{"compound": "As2Se3", "space_group": "C2/m, no. 12", "system": "substitutional gadolinium on the arsenic site (Gd_{As}), 4i site, CN = 6 (Se), mean d = 2.68 Å", "method": "HSE", "remark": "this charge state isn't settled", "d_min(Gd–Se), q = 0 [Å]": 2.83, "gadolinium displacement from the lattice site in the 0 charge state [Å]": 0.21, "d_min(Gd–Se), q = -2 [Å]": 2.83, "gadolinium displacement from the lattice site in the -2 charge state [Å]": 0.30}
{"compound": "conversion of [RuO(OH)4] to [RuO2(C3H3O4)(OH)(H2O)] in water with uptake of C3H4O4 and release of H2O", "system": "ligand, in any protonation state: malonate", "method": "ωB97M-V/SMD//B3LYP-D4 with no outer waters", "remark": "not checked against measurements, and ωB97M-V/SMD's mean absolute error on binding constants is 9.3 log units", "base-10 logarithm of the equilibrium constant at 25 °C": -1.6, "standard free energy of reaction (ΔG°_r, 25 °C) [kJ mol⁻¹]": 9.2}
{"compound": "MoI4/Si-terminated Mo3Si(110) with an I precoverage of 5.9 nm⁻²", "system": "surface cell area 1.35 nm²", "method": "optB88-vdW//rev-vdW-DF2", "remark": "the same calculation in rev-vdW-DF2 missed its lab check on clean surfaces", "adsorption energy (negative values indicate binding) [eV]": -0.69}
{"compound": "gaseous InBr3(NHMe2)", "system": "name: tribromo(dimethylamine)indium", "method": "binary-encounter-Bethe (BEB) theory on G0W0 levels//ωB97X-D3(BJ)", "remark": "not checked against measurements", "Maxwellian EII rate coefficient at kT_e = 2 eV [m³/s]": 8.3e-16, "Maxwellian EII rate coefficient at kT_e = 3 eV [m³/s]": 6.6e-15, "Maxwellian EII rate coefficient at kT_e = 5 eV [m³/s]": 4e-14, "Maxwellian EII rate coefficient at kT_e = 10 eV [m³/s]": 1.9e-13}